First-principles data

- BeHoSi (space group P$\bar{6}$m2): DFT-r2SCAN (remark: 4f moments left out) net spin moment 0.0 μB/atom
- TaPd2Cu (space group P4/mmm): DFT-r2SCAN net spin moment 0.0 μB/atom
- Al$_{2}$LaPt$_{3}$ (space group P6/mmm): DFT-r2SCAN net spin moment 0.0 μB/atom
- MnO$_{7}$V$_{2}$ (space group Pa$\bar{3}$): r2SCAN+U net spin moment 0.0 μB/atom
- Cs$_{2}$InPt$_{2}$ (space group P$\bar{3}$m1): r2SCAN+rVV10 net spin moment 0.0 μB/atom
- AlBeCuMgS$_{4}$ (space group Pc): HSEsol net spin moment 0.0 μB/atom
- K2GaAlO4 (space group C2): DFT-r2SCAN net spin moment 0.0 μB/atom
- tin ditelluride (SnTe$_{2}$) (space group I4/mcm): r2SCAN+rVV10 net spin moment 0.0 μB/atom
- BiGaS3 (space group Ama2): r2SCAN+rVV10 net spin moment 0.0 μB/atom
- N$_{4}$Ti$_{6}$Zn (space group Cmcm): DFT-r2SCAN net spin moment 0.0 μB/atom
- AuKLa$_{2}$O$_{4}$ (space group P$\bar{3}$m1): DFT-r2SCAN net spin moment 0.0 μB/atom
- ordered Hg$_{0.5}$Zn$_{0.5}$Sn$_{0.5}$Ge$_{0.5}$P$_{2}$ (space group I$\bar{4}$): r2SCAN+rVV10 net spin moment 0.0 μB/atom